Computed values

amorphous SiO2 with 4.1 OH per 100 Å² of surface, inhibitor layer of 2,2,6,6-tetramethyl-3,5-heptanedione (enol) (bound by Hthd + OH* → C11H19O2* + H2O), inhibitor coverage 0.7 nm⁻² (molecules), 1.45 nm² cell / r2SCAN+rVV10 (remark: one patch of a glass that a learned potential made; the slab has a lower form) / fraction of the surface covered by the molecules' van der Waals spheres: 0.38 / diameter of the widest opening: 6.5 Å / mean height of the molecules' top atoms above the surface: 4.4 Å
amorphous InGaZnO4, Ga atom (bonded to 5 O at 1.89 to 1.99 Å), defect-free, quenched sample 7 / r2SCAN with semicore states (remark: such values missed their lab check; a learned potential made the glass) / quadrupole coupling C_Q of ⁷¹Ga: -16.1 MHz